Calculated properties

Ba3Cd2Sb4 (C2/m) by DFT (PBE) -> separation of the closest pair of atoms 2.869 Å
Ga2Al2P3N (Fmm2) by DFT (PBE) -> mass per unit volume 3.478 g/cm³, mean distance to the closest neighbouring atom 2.128 Å, unit cell dimension a 7.435 Å, b lattice parameter 7.447 Å, lattice parameter c 10.36 Å, P–neighbour distance averaged over the 4 closest atoms 2.371 Å